DFT results

AM05 predicts that Ca3SnSe4 (space group P4/mmm) has a volume of 26.0 Å³/atom.
DFT (PBEsol) gives AuCNS (space group #160) an energy of formation of 0.45 eV/atom.
vdW-DF-C09 gives Ga2InNSb2 (space group #8) a volume of 23.9 Å³/atom.
PBEsol+SOC gives A15 Ta3Au a density of states within about 0.2 eV of the Fermi level of 1.359 states/eV per atom.
r2SCAN meta-GGA predicts that FeO2 (space group P42nm) (+1.6% uniaxial strain along [100], other dimensions held) has a highest zone-centre vibration of the computed cell of 687.3 cm⁻¹, a largest spin moment on one atom of 2.819 μB, an energy relative to the unstrained cell of 25.86 meV/atom and a uniaxial stress, positive in tension of -16.01 GPa.
DFT (PBEsol) gives GaAlSb2 (space group R3m) (+1.2% biaxial strain in the (0001) plane) an energy relative to the unstrained cell of 2.552 meV/atom and a mean in-plane stress, positive in tension of 1.337 GPa.
DFT (PBEsol) gives InAl3P3Sb (space group #156) (on the lattice of GaAl3P3Sb) a lowest optical phonon at the zone centre (negative if imaginary) of 39.06 cm⁻¹.
r2SCAN+SOC gives Ta2Nb2Au (space group #12) a density of states within about 0.4 eV of the Fermi level of 0.868 states/eV per atom and an energy of mixing from Ta4Au and Nb4Au in the I4/m structure of -1.036 meV/atom.
DSH predicts that NaAlS2 (space group #119) has a calculated smallest direct gap of 4.754 eV.
DFT (PBEsol) predicts that CoPt2Sn (space group #123) (on the lattice of RhPt2Sn) has a lowest optical phonon at the zone centre (negative if imaginary) of 52.46 cm⁻¹.
GW (G₀W₀@r2SCAN) predicts that CsRbH2Br4 (space group #97) (on the lattice of CsRbH2Cl4) has a calculated band gap of 7.05 eV.
r2SCAN meta-GGA gives Sc2Pd2CuAu (space group #38) (on the lattice of Sc2Pd2AgAu) a mean distance to the nearest neighbour of 2.800 Å and a mean distance from the Cu site to its 10 nearest neighbours of 2.875 Å.
r2SCAN meta-GGA predicts that Pb3SeTe2 (space group #71) has a lattice constant a of 4.531 Å, a lattice constant b of 6.435 Å, a lattice constant c of 13.61 Å, a density of 8.001 g/cm³ and a mean distance to the nearest neighbour of 3.163 Å.
r2SCAN+SOC gives Sn2Si7C (space group #160) a density of states within about 0.2 eV of the Fermi level of 0.091 states/eV per atom.
HSE03 gives AgGaTe2 (space group #160) a calculated band gap of 0.00 eV. In the lab, AgGaTe2 (chalcopyrite, I-42d) shows a band gap of 1.35 eV.
r2SCAN meta-GGA gives alpha-VIr (space group #65) (+1.2% uniaxial strain along [010]) (remark: without LO-TO splitting) a top optical phonon of 349 cm-1.